First-principles data

Ba6 K1 Nb3 O13 (P4mm) was studied in r2SCAN, where its volume equals 16.4 Å³ per atom.
Gd3 O12 Y5 (P1) was studied in HSE06, where its computed least direct gap equals 5.44 eV.
Bi1 Hf1 Lu1 Pt2 Sn1 (P-4m2) was studied in HSE06, where its computed band gap equals 0.73 eV.
Al9 Sb7 Te3 (Cm) was studied in HSE06, where its computed least direct gap equals 0.53 eV.